First-principles data

[LDA] Au3AgCu2 (No. 123): electronic density of states near the Fermi level (within about 0.2 eV) = 0.295 states/eV per atom